Calculated properties

bare Ru(0001) surface, bis(ethylcyclopentadienyl)ruthenium adsorbed on a full inhibitor layer of FC6H4NH2 (bound by FC6H4NH2 → C6H5NF* + ½ H2; 2.5 per nm²), less one molecule per cell,, surface cell area 1.57 nm² / optB88-vdW//r²SCAN+rVV10 (remark: not checked against measurements) / molecular adsorption energy (negative if bound) -1.18 eV
bare W(110) surface, tetrakis(dimethylamido)hafnium adsorbed on a full inhibitor layer of octylphosphonic acid (bound by OctPO3H2 → PC8H18O3* + ½ H2; 5.4 per nm²), less one molecule per cell,, surface cell area 1.48 nm² / r²SCAN+rVV10 (remark: not checked against measurements; the reference layer relaxed to a lower form) / molecular adsorption energy (negative if bound) -0.56 eV